DFT results

rVV10 run on iron germanide (Fe₅Ge₃) [Im3̄m] finished: atomic volume = 11.9 Å³ per atom
r2SCAN+D3(BJ) run on TaHf₂Se₄Te₂ [P3m1], Va_Se× (site 2 of 4), calculated in a cell of 36 atoms finished: density of states N(E) averaged over approximately EF ± 0.4 eV = 0.407 states/eV per atom